r2SCAN on HSE06 geometries gives C<sub>O</sub> in hexagonal lanthanum oxide (space group P-3m1) (charge -1, spin 1/2, on the O site with 6 La at a mean 2.73 Å, about D3d symmetry, nucleus: La with 6 O at 2.39 to 2.78 Å and 1 C at 2.73 Å, 2.73 Å from the atom with the most spin, mean of 6 alike) (remark: the isotropic part lacks core polarization) an A<sub>iso</sub>(¹³⁹La) of 48.7 MHz and an anisotropic ¹³⁹La hyperfine coupling constant b (A∥ = a + 2b) of 15.3 MHz.